Simulation summary

When tetragonal cesium zinc fluoride (Cs2ZnF4) in I4/mmm, No. 139 is calculated with PBEsol, the compression modulus is 33 GPa.

When monoclinic V3Si2Ge4 in C2, No. 5 is calculated with MACE-MPA-0 (machine-learned potential), the compression modulus is 174 GPa.